| Crystal | Space group | Case | Functional | Remark | Result |
|---|---|---|---|---|---|
| Al3PAs2 | P3m1 | +1.6% biaxial strain in the (0001) plane | PET-OMat-S+D3(BJ) (machine-learned potential) | - | ΔE vs. the undeformed cell 5.757 meV atom⁻¹; mean in-plane normal stress in the tension-positive convention 2.581 GPa |
| tetragonal ordered MgSe0.4Te0.6 | I-4m2 | +0.8% uniaxial strain parallel to [001] | optB88-vdW | - | ΔE vs. the undeformed cell 0.119 meV atom⁻¹; tension-positive uniaxial stress 0.166 GPa |
| tetragonal ordered Cs1.5Rb0.5Te | P-4m2 | -1.5% (001) biaxial strain | DFT (LDA) | - | ΔE vs. the undeformed cell 1.489 meV atom⁻¹; mean in-plane normal stress in the tension-positive convention -0.299 GPa |
| AcCuOTe | P4/nmm | -1% biaxial strain in the (001) plane | TM | - | ΔE vs. the undeformed cell 1.823 meV atom⁻¹; mean in-plane normal stress in the tension-positive convention -1.295 GPa |
| antiperovskite Ca3SnO | - | +2.25% (110) biaxial strain | optPBE-vdW | - | ΔE vs. the undeformed cell 8.673 meV atom⁻¹; mean in-plane normal stress in the tension-positive convention 2.760 GPa |
| trigonal ordered PtS1.5Te0.5 | P3m1 | biaxially strained by +3% in the (0001) plane, cell otherwise fixed | BEEF-vdW | doubtful: it relaxed to a cell whose proportions differ from the given one's by over 8% | ΔE vs. the undeformed cell 19.55 meV atom⁻¹; mean in-plane normal stress in the tension-positive convention 4.376 GPa |
| monoclinic ordered Hf0.5Zr0.5S2 | C2/m | -1.5% uniaxial strain parallel to [010] | rev-vdW-DF2 | - | ΔE vs. the undeformed cell 2.175 meV atom⁻¹; tension-positive uniaxial stress -1.994 GPa |
| tetragonal TiSi2C3 | I-4m2 | +1.5% uniaxial strain parallel to [001] | DFT-PBEsol | - | ΔE vs. the undeformed cell 1.861 meV atom⁻¹; tension-positive uniaxial stress 3.752 GPa |